Calculated properties

Q: What does DFT-r2SCAN give for HgCu2SiS4 in Pmn21?
A: The calculated band gap E_g is 0.7 eV.

Q: What does DFT-r2SCAN give for strontium dissolved at low concentration in HfYN2 in R-3m?
A: The dissolution energy of strontium is -0.23 eV, the solution energy of Sr at the solubility limit is 0.41 eV and the Sr-induced volume change per dopant atom is 4.7 Å^3.

Q: What does DFT-r2SCAN give for ZrHf5N3 in C2/m?
A: The density ρ is 12.22 g/cm³, the energy relative to competing phases is 12 meV/atom, the atomization energy per atom is 7.12 eV per atom and the electronic density of states at the Fermi level N(E_F) is 0.41 per eV per atom.

Task: estimate the DFT-PBEsol result for Zr2GaSb3 in P-4m2.
Answer: atomic volume 22 Å3/atom

Q: What does DFT-r2SCAN give for GaZnAgS3 in C2221?
A: The modulus of rigidity is 26 GPa and the Young modulus is 69 GPa.

Task: estimate the DFT-r2SCAN result for Vac(O)⁰ in M-yttrium tantalate in C2/c (O-rich limit).
Answer: formation enthalpy 6.4 eV

Q: What does DFT-r2SCAN give for the spinel Cr2CuSe4(100) surface (remark: on the CrSe2 side of (100), O next to Cr, H to Se)?
A: The r2SCAN activation energy for dissociation of adsorbed H2O is 1.19 eV, the r2SCAN H2O(g) dissociative chemisorption barrier is 0.36 eV, the final-state energy for H2O dissociation onto adjacent sites (r2SCAN) is 0.05 eV and the r2SCAN transition-state energy for H2O dissociation is 0.365 eV.

Task: estimate the RPBE result for the CdAg2GeTe2Se2(100) surface in C2 (remark: relaxed again to a volume 10% larger than its try's).
Answer: hydrogen adsorption energy calculated with the RPBE functional 0.92 eV

Q: What does harmonic phonons (r²SCAN, with PBEsol's Born charges) give for Gd3CuO6 in P-1?
A: The minimum optical phonon frequency at q = 0 (r2SCAN, imaginary given as negative) is 73 cm⁻¹, the r2SCAN maximum zone-center phonon frequency without the nonanalytic correction is 633 cm⁻¹, the lowest cell-doubling phonon frequency (r2SCAN, negative if imaginary) is -34 cm⁻¹, the phonon ω_min (r2SCAN, negative if imaginary, else 0) is -34 cm⁻¹ and the phonon cutoff frequency from r2SCAN is 653 cm⁻¹.

Q: What does DFT-HSE06 give for Sn8Cd7HfSb8As8 in P1?
A: The calculated band gap E_g is 0.0 eV.

Q: What does r²SCAN+rVV10 give for the InSbTe(001) surface in Pnma?
A: The electron affinity χ from a semilocal functional is 4.41 eV and the ionization energy (IE) calculated with a semilocal XC functional is 5.16 eV.

Task: estimate the DFT-r2SCAN result for the AuTi3O(100) surface in Pm-3m.
Answer: DFT-r2SCAN adsorption energy of atomic fluorine -2.679 eV

Task: estimate the DFT-r2SCAN result for MoPa3Li12Se16 in P1 (remark: the magnetic order is undecided).
Answer: largest local moment 0.71 Bohr magnetons, magnetic polarization J 0.02 T and FM stabilisation energy against the most favourable competing order 0.0 meV per magnetic atom

Task: estimate the DFT-r2SCAN result for InZn4Ag8 in P-43m.
Answer: net magnetization 0.0 μB/atom

Q: What does r²SCAN+rVV10 give for the CaSbF5(110) surface in Cmcm?
A: The ionization potential is 7.6 eV.

Q: What does r²SCAN+rVV10 give for the (201) surface of CuSbS in Pnma?
A: The electron work function is 4.7 eV.